First-principles data

Q: What does GW (G₀W₀@r2SCAN) give for substitutional Ba on the Mg site (6-fold site) in Mg3Nb6O11 in P-3m1 (site fraction 1/6)?
A: The calculated maximum gap around the Fermi energy is 1.395 eV and the calculated ε(lowest unoccupied) − ε(highest occupied) is 1.395 eV.